crystal; symmetry; functional; absorption of a small sphere in water (400 to 700 nm) [μm²/μm³]; absorption of a small sphere in water (700 to 1350 nm) [μm²/μm³]
Pt₆Ba₂SiSb; C2/m, #12; r2SCAN; 18; 5.8